Computed values

Calculations on the scandium iridium boride ScIr₂B₂ [Fddd] with r2SCAN yield a volume of 13.8 Å³/atom.

Calculations on the potassium tantalum selenide KTa₂Se₄ [Pm] with r2SCAN+rVV10 yield a volume of 25.4 Å³/atom.